Calculated properties

crystal & system & theory & shortest chlorine–tungsten distance, from the molecule to the surface [Å] & Δz of the precursor's Mo from the undisturbed layer's top heavy atom, positive above it [Å] & net Bader charge on the adsorbed molecule [e] \\
\hline
clean tungsten (110) surface & MoCl5 adsorbed on a full inhibitor layer of CF3COOH (bound by CF3COOH → C2OF3* + O* + ½ H2; 3.4 per nm²), less one molecule per cell,, simulation cell cross-section 1.48 nm² & r²SCAN+rVV10 & 2.56 & 0.3 & -0.70 \\